Calculated properties

Within r2SCAN, As-site-doped AlAs (F-43m) with 3.4×10²⁰ Te atoms per cm³ (1.56% of that sublattice) (regularly spaced neutral dopants, constrained to the pristine r2SCAN cell) (remark: the same calculation in HSE06 missed its lab check) is found to have a change in optical m* on switching on spin-orbit coupling for the pristine host in the rigid-band approximation (RBA) at the same n-type carrier density of 0.0 %.

SnO2:As (P42/mnm, 2.08% of Sn sites, [As] = 5.7×10²⁰ cm⁻³) (regularly spaced neutral dopants, constrained to the pristine r2SCAN cell) was studied in r2SCAN (remark: the same calculation in HSE06 missed its lab check), where its change in optical m* on switching on spin-orbit coupling for the pristine host in the rigid-band approximation (RBA) at the same n-type carrier density equals 0.0 %.